Simulation summary

We ran PET-OMat-S (machine-learned potential) on rhombohedral Pb4P5N3 (R3) and found that its formation energy is 0.22 eV/atom. We ran PET-OMat-S (machine-learned potential) on NbSnPtTe6 (R3) (remark: doubtful: it includes the strain energy of another functional's geometry) and found that its formation energy is -0.27 eV/atom. When hexagonal CdAu5 (P-62m) is calculated with DFT-HSE06 (remark: doubtful: it includes the strain energy of another functional's geometry), the formation energy is -0.09 eV/atom. We ran DFT-r2SCAN on Sc6InBAl4N12 (Cm) and found that its formation energy is -1.46 eV/atom.